According to PET-OMat-S (machine-learned potential), a Sc<sub>2</sub>Ni<sub>3</sub>Si(10-10) slab (P6<sub>3</sub>/mmc, No. 194) (8.6 Å film) has a surface formation energy of 1.7 J/m2.
According to PET-MAD-S 1.6 (machine-learned potential), Zn substituting for Ag in Ti2AgCu3 (P3m1) (1 in 9) has a substitution energy of -0.4 eV.
According to HSE06 hybrid DFT, ordered MgAl<sub>0.5</sub>Ga<sub>1.5</sub>S<sub>2</sub>Se<sub>2</sub> (P1, No. 1) (remark: doubtful) has a hole effective mass (harmonic mean over directions) of 1.036 m_e.
According to r2SCAN meta-GGA, an In<sub>2</sub>CuAu<sub>3</sub>Sn<sub>3</sub>(11-20) slab (P3m1, No. 156) (6.9 Å film) has a density of states within about 0.2 eV of the Fermi energy of 0.498 states/eV per atom.
At the N12 level, the Nb<sub>V</sub> defect (site 3 of 4) in AgVO<sub>3</sub> (P1, No. 1) (1 in 8) shows a computed widest band gap in the vicinity of the Fermi level of 1.529 eV and a computed E<sub>LUMO</sub> − E<sub>HOMO</sub> of 1.529 eV.
At the PET-MAD-S 1.6 (machine-learned potential) level, the neutral Si<sub>Zr</sub> defect (13-fold site) in Zr<sub>3</sub>Pt<sub>4</sub>Si<sub>4</sub> (Immm, No. 71) (33-atom cell, from the pure elements) shows an energy of formation of 3.9 eV.
According to evGW0@PBEsol, ordered In<sub>0.2</sub>Al<sub>0.8</sub>P<sub>0.6</sub>Sb<sub>0.4</sub> (R3m, No. 160) has a computed widest band gap in the vicinity of the Fermi level of 1.014 eV and a computed E<sub>LUMO</sub> − E<sub>HOMO</sub> of 1.014 eV.
According to PET-OMAD-S (machine-learned potential), SrAgCu (P-6m2, No. 187) has an elastic constant C<sub>44</sub> of 22.46 GPa, a ν<sub>H</sub> of 0.312, a longitudinal acoustic velocity (polycrystalline average) of 3.433 km s⁻¹, a polycrystalline shear wave velocity of 1.796 km s⁻¹ and a Debye temperature Θ<sub>D</sub> from the average sound velocity of 208.9 K.
According to mTASK, a PdTl<sub>2</sub>Br<sub>2</sub>Cl<sub>4</sub>(101) slab (I4/mmm, No. 139) (11.3 Å film) has a CBM depth below vacuum of 5.4 eV.
According to r²SCAN+SOC, the neutral Au<sub>i</sub> defect in Ba<sub>2</sub>Au<sub>6</sub>Ge<sub>3</sub> (P31m, No. 157) (33-atom cell, from the pure elements) has an energy of formation of -0.2 eV.
At the HSE06 hybrid DFT level, Cu substituting for Si in Fe5Si3 (P63/mcm) (1 in 12) shows a substitution energy of 0.7 eV.
According to DFT (PBEsol), a FeF<sub>2</sub>(100) slab (C2/m, No. 12) (7.7 Å film) (remark: not the ground state) has a net spin moment of 1.3 μB per atom.
At the HSE06 hybrid DFT level, Y<sub>2</sub>ScGa<sub>9</sub> (P4/mmm, No. 123) shows a density of states within about 0.4 eV of the Fermi energy of 0.322 states/eV per atom.
At the HSE06 hybrid DFT level, the (11-20) surface of BaNiCu2 (R-3m) (6.2 Å film) shows an E<sub>vac</sub> − E<sub>F</sub> of 2.9 eV.
At the PET-OMat-S (machine-learned potential) level, Ti<sub>3</sub>Cu<sub>2</sub>Ga (P4/mmm, No. 123) shows a ΔH<sub>f</sub> of -0.2 eV/atom.
At the HSE12s level, an YWN<sub>3</sub>(010) slab (C2/m, No. 12) (7.1 Å film) (remark: doubtful: it includes the strain energy of another functional's geometry) shows a surface formation energy of 1.4 J/m2.